Calculated properties

Calculations on Ba3SnO5 (I4/mcm) with DFT-r2SCAN (remark: has imaginary modes) yield an ion-clamped dielectric constant of 3.86, a real part of the refractive index of 1.96, a birefringence Δn of 0.008, a sub-bandgap reflectance of 0.106, a clamped-ion polarisability of 19.4 Å³ per formula unit and a highest longitudinal-optic (LO) polar mode frequency of 714 cm-1. Calculations on MnBr2 (P-3m1) (300 K) with r²SCAN+U+rVV10 yield a phonon thermal conductivity along the a axis of 3.8 W/m-K, a lattice thermal conductivity κl in the b direction of 3.8 W/m-K and a c-axis lattice thermal conductivity of 0.71 W/m-K. Calculations on GdCuO3 (Pnma) with DFT-r2SCAN yield a nearest-neighbour bond length d(Cu–O) of 1.84 Å and a nearest-neighbour bond length d(Gd–O) of 2.34 Å. Calculations on Ba3Ge2N2 (P21/m) with r²SCAN with spin–orbit coupling (remark: The undoped crystal's own electrons and holes change the coefficient by 10 μV/K or more up to 10²¹ per cm³ at 300 K, up to 10²¹ at 600 K and up to 10²¹ at 900 K, and the second set's often at heavier doping and lower temperature too. Those values, of which some even have their sign reversed, hang on the overlap, and on giving electrons and holes the same relaxation time. r2SCAN can close a real gap. HSE06 gives these bands no gap) yield a σ/τ (undoped, 300 K) of 79 ×10¹⁸ per Ω m s, a σ/τ (undoped, 600 K) of 79 ×10¹⁸ per Ω m s and a σ/τ (undoped, 900 K) of 78 ×10¹⁸ per Ω m s. With r²SCAN with spin–orbit coupling, we obtain for conduction-band electrons in TeSe2O6 (P21/c) a Seebeck coefficient at 600 K and a carrier concentration of 1e+18 cm⁻³ of -553 μV/K, a Seebeck coefficient at 600 K and a carrier concentration of 1e+19 cm⁻³ of -359 μV/K, a Seebeck coefficient at 600 K and a carrier concentration of 1e+20 cm⁻³ of -194 μV/K and a Seebeck coefficient at 600 K and a carrier concentration of 1e+21 cm⁻³ of -94 μV/K. Calculations on conduction-band electrons in Sr3Si2As4 (C2/c) with HSE06 with spin–orbit coupling yield a Seebeck coefficient at 900 K and a carrier concentration of 1e+18 cm⁻³ of -624 μV/K, a Seebeck coefficient at 900 K and a carrier concentration of 1e+19 cm⁻³ of -427 μV/K, a Seebeck coefficient at 900 K and a carrier concentration of 1e+20 cm⁻³ of -241 μV/K and a Seebeck coefficient at 900 K and a carrier concentration of 1e+21 cm⁻³ of -84 μV/K. Calculations on Sr3CaNi2W2O12 (P1) with r²SCAN+U (remark: without LO-TO splitting) yield a highest phonon wavenumber at q = 0 (without LO–TO splitting) of 843 cm-1. With HSE06 with spin–orbit coupling, we obtain for conduction-band electrons in ZnTaO3 (P-1) a Seebeck coefficient at 300 K and a carrier concentration of 1e+18 cm⁻³ of -496 μV/K, a Seebeck coefficient at 300 K and a carrier concentration of 1e+19 cm⁻³ of -300 μV/K, a Seebeck coefficient at 300 K and a carrier concentration of 1e+20 cm⁻³ of -125 μV/K and a Seebeck coefficient at 300 K and a carrier concentration of 1e+21 cm⁻³ of -44 μV/K. Calculations on YCuSe2 (P3m1) with DFT-r2SCAN yield a mean LO phonon frequency ωLO of 26 meV. Calculations on VW4Si10 (I4/mmm) with DFT-r2SCAN yield an unscreened plasma frequency of 2.7 eV, an rms Fermi velocity of 0.48 ×10⁶ m/s, a logarithmic average phonon frequency ω_log of 30 meV, a coupling-weighted RMS phonon energy of 35 meV, a λ⟨ω²⟩ of 210 meV² and an energy below which phonons contribute 50% of the EPC constant λ of 35 meV. Calculations on skutterudite CoAs3 (Im-3) (at 600 K) with DFT-r2SCAN yield a 50% thermal conductivity accumulation frequency of 71 cm-1 and a 90% thermal conductivity accumulation frequency of 176 cm-1. Calculations on the Se 3d core level of Nb3Se5 (P1) (reference: 2H-NbSe2, in space group 194) with DFT-r2SCAN yield an electron binding energy with the Fermi level taken as zero of 54.22 eV, a chemical shift of the core level of 1.12 eV, a ΔBE (initial-state contribution) of 0.87 eV and a screening contribution to ΔEB of 0.25 eV. Calculations on Rb2Hg2PdBr8 (C2/m) with r²SCAN+rVV10 yield a specific heat cv at 298 K of 0.240 J/g·K. With DFT-r2SCAN, we obtain for AuScS2 (R-3m) an rms displacement of Au along c at 298 K of 0.085 Å, an rms displacement of Au perpendicular to c at 298 K of 0.175 Å, an rms displacement of Sc along c at 298 K of 0.120 Å, an rms displacement of Sc perpendicular to c at 298 K of 0.100 Å, an rms displacement of S along c at 298 K of 0.084 Å and an rms displacement of S perpendicular to c at 298 K of 0.110 Å. With DFT-r2SCAN, we obtain for Sc2Rh3Sn2 (R3m) a nearest-neighbour bond length d(Sc–Rh) of 2.69 Å and a nearest-neighbour bond length d(Rh–Sn) of 2.70 Å. Calculations on Ca2AgCuF8 (P-1) (300 K) with DFT-r2SCAN yield a heat-carrier mean free path (median) of 16 nm, a thermal-conductivity-weighted median phonon group velocity of 2.6 km s⁻¹ and a median τ of heat-carrying phonons of 5.7 ps. With r²SCAN+rVV10, we obtain for Au2O(SeO3)2 (Pba2) a specific heat cv at 298 K of 0.309 J/g·K. With r²SCAN+U, we obtain for ZnMn(SeO4)2 (I-4m2) a magnetic moment per atom of 0.00 μB per atom. Calculations on YCuOSe (P4/nmm) with DFT-r2SCAN yield a specific heat cv at 298 K of 0.360 J/g·K. With HSE06 with spin–orbit coupling, we obtain for hole transport in GaAl3As4 (P-43m) a Seebeck coefficient at 300 K and a carrier concentration of 1e+18 cm⁻³ of 479 μV/K, a Seebeck coefficient at 300 K and a carrier concentration of 1e+19 cm⁻³ of 285 μV/K, a Seebeck coefficient at 300 K and a carrier concentration of 1e+20 cm⁻³ of 125 μV/K and a Seebeck coefficient at 300 K and a carrier concentration of 1e+21 cm⁻³ of 45 μV/K. With DFT-r2SCAN, we obtain for K2PbP4O12 (I-4) (remark: signs depend on the cell's orientation) a SHG coefficient d14 of -0.22 pm/V and a SHG coefficient d31 of -0.05 pm/V. With DFT-r2SCAN, we obtain for Ag2InBS4 (I-4) (remark: signs depend on the cell's orientation) a SHG coefficient d31 of -35.2 pm/V and a SHG coefficient d14 of 15.6 pm/V. With DFT-PBEsol, we obtain for NiPt (I41/amd) a resistivity ρ at 300 K of 6.3 μΩ·cm. With HSE06 with spin–orbit coupling, we obtain for hole transport in CuMg2GaS4 (I-42m) a Seebeck coefficient at 600 K and a carrier concentration of 1e+18 cm⁻³ of 782 μV/K, a Seebeck coefficient at 600 K and a carrier concentration of 1e+19 cm⁻³ of 584 μV/K, a Seebeck coefficient at 600 K and a carrier concentration of 1e+20 cm⁻³ of 388 μV/K and a Seebeck coefficient at 600 K and a carrier concentration of 1e+21 cm⁻³ of 206 μV/K. Calculations on CdZnSe2 (I-42d) with r²SCAN and r²SCAN+rVV10 yield a refractive index for light polarized perpendicular to the c axis of 2.554 and a refractive index for polarisation parallel to the c-axis of 2.534. With DFT-r2SCAN, we obtain for CaMg2Al2N4 (Cm) (remark: signs depend on the cell's orientation) an electronic part of the linear electro-optic coefficient r33 of -1.22 pm/V, an electronic part of the linear electro-optic coefficient r51 of -0.61 pm/V, an electronic part of the linear electro-optic coefficient r42 of 0.85 pm/V, an electronic part of the linear electro-optic coefficient r13 of -0.61 pm/V, an electronic part of the linear electro-optic coefficient r23 of 0.88 pm/V and an electronic part of the linear electro-optic coefficient r11 of 0.10 pm/V. Calculations on COS (R3m) with DFT-r2SCAN yield a Kurtz–Perry effective second-harmonic generation coefficient dKP of 0.70 pm/V, a largest nonlinear optical coefficient d with fundamental and second harmonic polarised in the same direction of 1.03 pm/V and a Miller's rule coefficient Δ of 0.194 pm/V. With DFT-r2SCAN, we obtain for BaYMgNbO6 (P1) a valence-band Fröhlich constant of 4.65, a binding energy E_pol of a hole polaron of 363 meV and a mean LO phonon frequency ωLO of 73 meV. Calculations on NdHo3S6 (P21/m) with DFT-r2SCAN yield a formation energy from the elements of -2.42 eV atom⁻¹. Calculations on WTeSe (P-3m1) (300 K) with r²SCAN+rVV10 yield a phonon thermal conductivity along the a axis of 38 W/m-K, a lattice thermal conductivity κl in the b direction of 38 W/m-K and a c-axis lattice thermal conductivity of 1.2 W/m-K. Calculations on HfTi2N (Cmmm) with DFT-r2SCAN yield a % change in a per 1% change in cell volume of 0.32, a percent change in lattice parameter b per 1% change in volume of 0.37 and a Δc/c0 in percent at a ΔV/V0 of 1% of 0.31. Calculations on cubic ZrOS with DFT-r2SCAN yield a maximum longitudinal piezoelectric stress coefficient of 0.66 C/m2, a longitudinal d_max of 5.4 pC/N, a maximum piezoelectric strain constant in shear of 9.4 pC/N, an absolute hydrostatic piezoelectric constant dh of 0.0 pC/N, a maximum longitudinal piezoelectric voltage coefficient of 34.9 mV m/N and a maximum k_t² of 1.3 %.